[DFT (LDA)] B7P2Bi3Sb2 (space group R3m) (remark: doubtful: the gap is so narrow that the bands may be crossed or inverted): theoretical minimum direct energy gap = 0.147 eV